First-principles data

Sn(100)/Pd2B(101) interface, lattice match 3; r2SCAN+rVV10; work of separation: 2.14 J/m²; shortest distance across: 2.62 Å; contact potential: -1.08 eV
KMgF3(110)/BaMg2P2(0001) interface; r2SCAN+rVV10; work of separation: 0.688 J/m²; shortest distance across: 1.95 Å; interface dipole: -0.263 eV
ZnSe2(100)/cubic PbTiO3(100) junction; r2SCAN+rVV10 with HSE06 band edges; valence offset (film less substrate): 0.837 eV; conduction offset (film less substrate): -0.217 eV
Cu(110)/ZnSnF6(01-12) interface; r2SCAN+rVV10; shortest distance across: 2.04 Å; interface dipole: -1.24 eV
YRh2(100)/WO3(001) interface; r2SCAN+rVV10 (remark: this method failed a lab check: work of separation); work of separation: 2.90 J/m²
D019 Mn3Ge; DFT-r2SCAN; magnetic moment: 0.66 μB/atom [experiment: Mn3Ge (D0_22, I4/mmm): saturation moment per atom 0.23 μB (298 K, composition Mn3.4Ge)]
interface between Au(111) and Mo-terminated MoC(0001) (tungsten carbide type); r2SCAN+rVV10; work of separation: 4.06 J/m²; work of adhesion (at most twice the metal's surface energy): 2.45 J/m²; contact angle: 0 degrees; spacing: 2.25 Å
chalcopyrite CdSiAs2 in I-42d; an estimate of the branch point (r2SCAN); height of the branch point above the valence-band top: 0.24 eV